Within mBJ, monoclinic Mg₃CdO₄ (space group C2/m) is found to have a mean electron mass of 0.40 electron masses. Within PBEsol, monoclinic BeZn₂CdSeTe₃ (space group Pm) is found to have a mean electron mass of 0.11 electron masses. tetragonal InGa₂Al₃P₆ (space group P4̄m2) was studied in PBEsol+D3 (remark: doubtful), where its mean electron mass equals 0.39 electron masses. Within r2SCAN, tetragonal NaAuAl₂Se₄ (space group I4̄) is found to have a mean electron mass of 0.17 electron masses. Within HSE06, tetragonal Ga₇PSb₆ (space group I4̄m2) is found to have a mean electron mass of 0.05 electron masses. cubic ScPdAs (space group F4̄3m) was studied in vdW-DF-cx (remark: doubtful), where its mean electron mass equals 1.10 electron masses. tetragonal K₂N₃Br (space group P4/mbm) was studied in mBEEF, where its mean electron mass equals 0.80 electron masses. Within r²SCAN+SOC, trigonal Al₃PAsSb (space group P3m1) is found to have a mean electron mass of 0.34 electron masses. Within r²SCAN+SOC, monoclinic AuCdAlS₃ (space group Cm) is found to have a mean electron mass of 0.20 electron masses. Within PBEsol, tetragonal B₃N₂P (space group I4̄m2) is found to have a mean electron mass of 0.41 electron masses. Sr2CdBi2 (space group Cmc21) was studied in TASK, where its mean electron mass equals 0.10 electron masses. Within LMBJ, rhombohedral Mg₃Zn₂O₅ (space group R3̄m) is found to have a mean electron mass of 0.41 electron masses. trigonal Pb₃S₂Se (space group P3̄m1) was studied in revTPSS (remark: doubtful), where its mean electron mass equals 0.13 electron masses. monoclinic HfZrTiS₆ (space group Cm) was studied in rVV10 (remark: doubtful), where its mean electron mass equals 0.78 electron masses. monoclinic Cu₂CdGeTe₂Se₂ (space group C2) was studied in HSE06, where its mean electron mass equals 0.09 electron masses. monoclinic Ag₂Cd₂I₃Cl₃ (space group Cm) was studied in r2SCAN, where its mean electron mass equals 0.30 electron masses. Within PBEsol+SOC, rhombohedral La₂PdZnO₆ (space group R3̄) is found to have a mean electron mass of 1.83 electron masses. monoclinic Cs₃KLi₂P₂ (space group Pm) was studied in SOGGA11, where its mean electron mass equals 0.44 electron masses. monoclinic Ba₂SrPbTe₃S (space group Pm) was studied in r2SCAN (remark: doubtful), where its mean electron mass equals 0.45 electron masses. trigonal InAlN₂ (space group P3m1) (+1% uniaxial strain along [0001]) was studied in LAK, where its mean electron mass equals 0.19 electron masses. Within MGGAC, SrInSnH (space group P3m1) is found to have a mean electron mass of 0.27 electron masses. hexagonal BaMg₃S₄ (space group P6₃/mmc) was studied in PBEsol, where its mean electron mass equals 1.01 electron masses. Within v2-sregTM, orthorhombic RbKLiTiOF₅ (space group Imm2) (remark: doubtful) is found to have a mean electron mass of 8.95 electron masses. Within r²SCAN+D3(BJ), monoclinic BaSr₃Ca₂O₆ (space group C2/m) (remark: doubtful) is found to have a mean electron mass of 0.54 electron masses. Within mTASK, cubic BaIn₂O₄ (space group Fd3̄m) is found to have a mean electron mass of 0.39 electron masses. Within r2SCAN, monoclinic MgPb₂SnSe₄ (space group C2/m) is found to have a mean electron mass of 0.23 electron masses. Within TASK, tetragonal CaAl₂Se₄ (space group I422) is found to have a mean electron mass of 0.47 electron masses. orthorhombic CsTlSiCl₅Br (space group Imm2) was studied in PBEsol, where its mean electron mass equals 0.54 electron masses. orthorhombic BAl₃P₃As (space group Pmm2) was studied in r2SCAN, where its mean electron mass equals 0.38 electron masses. trigonal ZnAt₂ (space group P3̄m1) was studied in LDA (VWN), where its mean electron mass equals 0.10 electron masses. tetragonal Cu₂InGaS₄ (space group I4̄2m) was studied in r²SCAN+SOC, where its mean electron mass equals 0.13 electron masses. Within PBEsol+SOC, cubic TiAuGa (space group F4̄3m) is found to have a mean electron mass of 0.65 electron masses.